DFT results

Calculations on ordered AlP$_{0.5}$As$_{0.5}$ in P3m1 (-2.4% biaxial strain in the (11-20) plane) with PBEsol yield a strain normal to the (11-20) plane of 1.893 %.

Calculations on NaNCO in R3m (-1% biaxial strain in the (11-20) plane) with r2SCAN yield a strain normal to the (11-20) plane of 0.957 %.